Formula & Space group & Case & Method & Result \\
\hline
Ge2N2O & - & (110) film, about 9 Å thick, with Sb for the outermost N & HSEsol & electron affinity (EA) 4.45 eV \\
Pt3PdSc4Sb4 & P-43m & - & DFT (PBEsol) & density ρ 8.991 g cm⁻³; average nearest-neighbor distance 2.724 angstrom; a 6.307 angstrom; mean separation ⟨d⟩ between palladium and its 8 closest neighbors 2.729 angstrom; mean separation ⟨d⟩ between platinum and its 8 closest neighbors 2.732 angstrom \\